## Li2PdH2 (space group No. 139)
HSE06 results
V/N: 9.8 Å^3/atom

## NaSrPtH6 (space group No. 216)
PBEsol results
V/N: 11.3 Å^3/atom

## Ba2NbN3 (space group No. 15)
r2SCAN+rVV10 results
V/N: 19.9 Å^3/atom

## Rb5BrF4 (space group No. 166)
r2SCAN results
V/N: 25.4 Å^3/atom